| crystal | space group | system | method | result |
|---|---|---|---|---|
| In2Ti9N8 | #164 | spin-orbit: if heavy | r²SCAN with the coupling to phonons | r2SCAN electronic specific heat coefficient γ, including any spin-orbit correction 34.47 mJ/(mol K²) |
| VMo2C2 | #166 | - | r²SCAN with the coupling to phonons | r2SCAN electronic specific heat coefficient γ, including any spin-orbit correction 9.69 mJ/(mol K²) |
| Pd6Ag2P | #225 | - | r²SCAN with the coupling to phonons | r2SCAN electronic specific heat coefficient γ, including any spin-orbit correction 9.32 mJ/(mol K²) |
| Li3Mo2N4 | #166 | spin-orbit: if heavy | r²SCAN with the coupling to phonons | r2SCAN electronic specific heat coefficient γ, including any spin-orbit correction 5.90 mJ/(mol K²) |
| SiB4As3 | #215 | spin-orbit: if heavy | r²SCAN with the coupling to phonons | r2SCAN electronic specific heat coefficient γ, including any spin-orbit correction 5.38 mJ/(mol K²) |
| V6RhGa | #200 | spin-orbit: if heavy | r²SCAN with the coupling to phonons | r2SCAN electronic specific heat coefficient γ, including any spin-orbit correction 30.01 mJ/(mol K²) |
| MgNbB4 | #191 | spin-orbit: if heavy | r²SCAN with the coupling to phonons | r2SCAN electronic specific heat coefficient γ, including any spin-orbit correction 6.12 mJ/(mol K²) |
| Sc8O6N | #225 | spin-orbit: if heavy | r²SCAN with the coupling to phonons | r2SCAN electronic specific heat coefficient γ, including any spin-orbit correction 18.39 mJ/(mol K²) |
| Pd3S2 | #155 | spin-orbit: if heavy | r²SCAN with the coupling to phonons | r2SCAN electronic specific heat coefficient γ, including any spin-orbit correction 5.33 mJ/(mol K²) |
| LiMg | #227 | spin-orbit: if heavy | r²SCAN with the coupling to phonons | r2SCAN electronic specific heat coefficient γ, including any spin-orbit correction 2.51 mJ/(mol K²) |
| WRu3 | #194 | - | Eliashberg theory (on r²SCAN's linear response, with PBEsol's spin-orbit correction) | r2SCAN electronic specific heat coefficient γ, including any spin-orbit correction 20.18 mJ/(mol K²); r2SCAN superconducting critical temperature from the anisotropic Eliashberg equations with any spin–orbit coupling (SOC) correction applied 10.0 K; electron-phonon coupling constant 0.88; isotropic Eliashberg T_c (r2SCAN, SOC-corrected where applicable) 9.4 K; relative spread of the superconducting gap over the Fermi surface (r2SCAN, with any SOC correction) 41 %; clean-limit London penetration depth (r2SCAN, with any spin-orbit correction) 51 nm |
| Li3BO | #166 | spin-orbit: if heavy | r²SCAN with the coupling to phonons | r2SCAN electronic specific heat coefficient γ, including any spin-orbit correction 0.99 mJ/(mol K²) |